First-principles data

[HSE06//r2SCAN+rVV10] silicon (111) surface, initially bare with a (2×2) adatom and rest-atom structure, with 3.9 × 10¹⁴ H atoms/cm² adsorbed, removal of one surface atom as SiH(g), 1.53 nm² surface cell (remark: not checked against measurements; an upper bound): E_removal (easiest site found, any ligands from the surface) = 4.72 eV
[rev-vdW-DF2//r2SCAN+rVV10] clean Ru(0001) surface after uptake of 11.9 O atoms/nm², removal of one surface atom as Ru(g), 0.76 nm² surface cell (remark: not checked against measurements; an upper bound): E_removal (easiest site found, any ligands from the surface) = 8.76 eV
[rev-vdW-DF2//r2SCAN+rVV10] OH-covered am-InGaZnO4 in a rearranged geometry, with 1.7 × 10¹⁴ OH/cm² replaced by Br, removal of one surface atom as ZnBr2(g), 1.16 nm² surface cell (remark: not checked against measurements; an upper bound; one patch of a glass that a learned potential made): E_removal (easiest site found, any ligands from the surface) = 4.05 eV
[rev-vdW-DF2//r2SCAN+rVV10] reorganized amorphous SiO2 surface with OH termination after HF adsorption to a coverage of 5.5 nm⁻², removal of one surface atom as SiF4(g), 1.45 nm² surface cell (remark: not checked against measurements; a rebuilt layer, which a real surface needn't reach; an upper bound; one patch of a glass that a learned potential made): E_removal (easiest site found, any ligands from the surface) = 3.34 eV
[rev-vdW-DF2//r2SCAN+rVV10] clean Cu(111) surface after uptake of 4.6 Cl atoms/nm², removal of one surface atom as CuCl(g), 0.66 nm² surface cell (remark: not checked against measurements; an upper bound): E_removal (easiest site found, any ligands from the surface) = 3.80 eV
[HSE06//r2SCAN+rVV10] initially bare Si0.5Ge0.5(100), with buckled dimers (p(2×2)), after adsorbing 16.3 F per nm², removal of one surface atom as GeF(g), 1.23 nm² surface cell (remark: not checked against measurements; a rebuilt layer, which a real surface needn't reach; an upper bound; one random arrangement of the alloy): E_removal (easiest site found, any ligands from the surface) = 3.05 eV
[HSE06//r2SCAN+rVV10] initially clean m-HfO2(001) with 5.7 HCl/nm² adsorbed (rearranged structure), removal of one surface atom as HfCl4(g), 1.05 nm² surface cell (remark: not checked against measurements; a rebuilt layer, which a real surface needn't reach; an upper bound): E_removal (easiest site found, any ligands from the surface) = 2.65 eV
[r2SCAN+rVV10] initially bare Al(111), after adsorbing 3.6 Br per nm², removal of one surface atom as AlBr3(g), 0.83 nm² cell (remark: not checked against measurements; an upper bound): E_removal (easiest site found, any ligands from the surface) = 1.52 eV